Simulation summary

Q: What does HSE06 on r2SCAN geometries give for an O atom (bonded to 1 In, 1 Ga and 1 Zn at 1.80 to 2.10 Å) in amorphous InGaZnO4 (defect-free, quenched sample 3) (remark: such values missed their lab check; a learned potential made the glass)?
A: The C_Q(¹⁷O) is 5.73 MHz.